Computed values

| crystal | system | method | remark | result |
|---|---|---|---|---|
| InAs(110) surface without adsorbates | reaction GaCH3(g) → GaCH3* (adsorption of a growth species), surface cell area 1.57 nm² | rev-vdW-DF2//r2SCAN+rVV10 | not checked against measurements | energy change on adsorption ΔE -1.46 eV |
| one N2 molecule on free-standing monolayer h-BN with a 16-atom hole (four rings, fused as in pyrene) whose 10 rim atoms each carry one H | the relaxed defect's two sides differ, and one is called the upper | RPBE-D3(0) on r2SCAN+rVV10 geometries | r2SCAN+rVV10 missed its lab check on the few such cases measured | adsorption energy in the physisorption well on the upper side, negative if bound -0.185 eV |
| adatom of hydrogen on the Ti5Si3(0001) surface terminated by a mixed silicon–titanium layer | H at 2.1 at./nm², strongest binding site | r2SCAN+rVV10 on rescaled rev-vdW-DF2 geometries | the same calculation in rev-vdW-DF2 missed its lab check on pure metals; the slab may have a lower magnetic state | reaction energy for 1/2 H2(g) → H(ads) (negative means exothermic) -1.47 eV |
| clean InN(0001)-2×2 with In adatoms | reaction InCH3(g) → InCH3* (adsorption of a growth species), 1.30 nm² cell | r2SCAN+rVV10 | not checked against measurements | energy change on adsorption ΔE -2.63 eV |
| one H2 molecule on a freestanding defect-free 1H-WSe2 single layer | - | HSE06-D3(BJ) on r2SCAN+rVV10 geometries | r2SCAN+rVV10 missed its lab check on the few such cases measured | energy of physisorption (negative if energetically favourable) -0.051 eV |
| atomic P on the Ru(10-10) surface | 1.4 P atoms/nm², most stable site | RPBE on rescaled rev-vdW-DF2 geometries | the same calculation in rev-vdW-DF2 missed its lab check on pure metals | P chemisorption energy (gas ref. PH3 − 3/2 H2, exothermic negative) -2.17 eV |
| clean Si(111)-2×2 adatom surface | reaction InCH3(g) → InCH3* (adsorption of a growth species), surface cell area 1.54 nm² | r2SCAN+rVV10 | not checked against measurements; includes a rearrangement of the surface | energy change on adsorption ΔE -2.03 eV |
| atomic Si adsorbed on stepped Mo(321) | Si at 1.8 at./nm², strongest binding site | r2SCAN+rVV10 on rescaled rev-vdW-DF2 geometries | the same calculation in rev-vdW-DF2 missed its lab check on pure metals | energy of Si(s) → adsorbed Si, negative if exothermic -1.67 eV |
| adsorbate-free GaAs(001) with the c(4×4)α structure | reaction Sb2(g) → Sb2* (adsorption of a growth species), surface cell area 1.28 nm² | rev-vdW-DF2//r2SCAN+rVV10 | not checked against measurements | energy change on adsorption ΔE -1.78 eV |
| adatom of hydrogen on the TiSi(210) surface terminated by a mixed silicon–titanium layer | axes b < c < a, 1.0 H atoms/nm², most stable site | rev-vdW-DF2 | this method missed its lab check on pure metals | reaction energy for 1/2 H2(g) → H(ads) (negative means exothermic) -0.25 eV |
| atomic B on the Sc-terminated ScSi(010) surface | axes c < a < b, 1.7 B atoms/nm², most stable site | BEEF-vdW on rescaled rev-vdW-DF2 geometries | the same calculation in rev-vdW-DF2 missed its lab check on pure metals | B chemisorption energy (gas ref. BH3 − 3/2 H2, exothermic negative) 0.76 eV |
| atomic C adsorbate on the Al-terminated Al3Ta (110) facet | C at 1.4 at./nm², strongest binding site | RPBE on rescaled rev-vdW-DF2 geometries | the same calculation in rev-vdW-DF2 missed its lab check on pure metals | E_ads = E(slab + C) − E(slab) − [E(CH4, gas) − 2 E(H2, gas)] 3.01 eV |
| single NO molecule on freestanding graphene with a pore formed by removing one six-carbon ring and substituting N for the 6 edge atoms | - | RPBE-D3(0) on r2SCAN+rVV10 geometries | r2SCAN+rVV10 missed its lab check on the few such cases measured; may not be converged | energy of physisorption (negative if energetically favourable) -0.370 eV |
| atomic C adsorbate on the Si-terminated ZrSi2 (021) facet | axes c < a < b, 1.6 C atoms/nm², most stable site | r2SCAN+rVV10 on rescaled rev-vdW-DF2 geometries | the same calculation in rev-vdW-DF2 missed its lab check on pure metals | E_ads = E(slab + C) − E(slab) − [E(CH4, gas) − 2 E(H2, gas)] 1.59 eV |
| one NO molecule on free-standing monolayer 1H-MoS2 with a vacancy of one Mo and all its six S neighbours | - | rev-vdW-DF2 on r2SCAN+rVV10 geometries | r2SCAN+rVV10 missed its lab check on the few such cases measured; the molecule can also react with the sheet | energy of physisorption (negative if energetically favourable) -0.192 eV |
| atomic N on the Cu(110) surface | 1.8 N atoms/nm², most stable site | BEEF-vdW on rescaled rev-vdW-DF2 geometries | the same calculation in rev-vdW-DF2 missed its lab check on pure metals | N chemisorption energy (gas ref. NH3 − 3/2 H2, exothermic negative) 2.04 eV |
| P adsorbed on Pd(100) | P at 1.6 at./nm², strongest binding site | BEEF-vdW on rescaled rev-vdW-DF2 geometries | the same calculation in rev-vdW-DF2 missed its lab check on pure metals | P chemisorption energy (gas ref. PH3 − 3/2 H2, exothermic negative) -2.59 eV |
| atomic Si on the Rh(110) surface | 1.6 Si atoms/nm², most stable site | rev-vdW-DF2 | this method missed its lab check on pure metals | energy of Si(s) → adsorbed Si, negative if exothermic -1.96 eV |
| InP(110) surface without adsorbates | reaction InCH3(g) → InCH3* (adsorption of a growth species), surface cell area 1.47 nm² | RPBE//r2SCAN+rVV10 | not checked against measurements | energy change on adsorption ΔE -1.14 eV |
| atomic Cl on the Si-terminated C49-TiSi2(021) surface | axes a < c < b, 1.2 Cl atoms/nm², most stable site | RPBE on rescaled rev-vdW-DF2 geometries | the same calculation in rev-vdW-DF2 missed its lab check on pure metals; the real surface would probably be partly covered by its own adatoms | chemisorption energy of Cl relative to HCl(g) − ½ H2(g), negative if exothermic -0.97 eV |
| atomic H on the Al-terminated θ-CuAl2(001) surface | H at 1.4 at./nm², strongest binding site | RPBE on rescaled rev-vdW-DF2 geometries | the same calculation in rev-vdW-DF2 missed its lab check on pure metals | reaction energy for 1/2 H2(g) → H(ads) (negative means exothermic) 0.03 eV |